Computed values

r2SCAN meta-GGA gives Hf1 Sc1 Sn1 [P4/nmm, tetragonal] an elastic shear modulus of 39.1 GPa, a Young's modulus of 102 GPa, a transverse contraction ratio of 0.31, a volumetric mass density of 8.12 g/cm^3, a bulk modulus of 87.8 GPa and an A_U of 1.4.